Simulation summary

At the r2SCAN level, WO₃ in P4/nmm, No. 129 ([100], [001] shear strain component = +6.75%) (remark: doubtful) shows an electron band mass of 0.27 m0. In experiments on unstrained WO3 (P21/c), the electron mass is 0.9 m_e (298 K, approximate value).
According to PBEsol, SnMgS₂ in P4/nmm, No. 129 (using the MgSnSe₂ cell parameters) has an electron band mass of 0.44 m0.
At the GLLB-SC level, LiCsTeBr₄Cl₂ in C2, No. 5 (at a pressure of 8 GPa) (remark: doubtful) shows an electron band mass of 1.30 m0.
According to r2SCAN, SnPb₃TeSSe₂ in C2/m, No. 12 has an electron band mass of 0.15 m0.
According to r2SCAN+D3(BJ), C2Cl4N3As in Cmcm has an electron band mass of 1.44 m0.
According to HSE06, chalcopyrite MgSiP₂ in I4̄2d, No. 122 (uniaxial [110] strain of -4.5%) has an electron band mass of 0.33 m0.
According to PBEsol, AlKO₂ in P6₃/mmc, No. 194 has an electron band mass of 0.44 m0.
At the PBEsol level, LuYH₂O₂S₂ in Pm, No. 6 (+1.2% biaxial strain parallel to (001)) shows an electron band mass of 1.48 m0.